DFT results

Calculations on NbZrCN (space group P4/mmm, #123) (P4/mmm chemical order, 33% hetero-pairs) with optB88-vdW (remark: doubtful: it includes the strain energy of another functional's geometry) yield an energy difference ΔE with respect to the P4mm arrangement having 17% dissimilar-atom pairs of -10.73 meV atom⁻¹.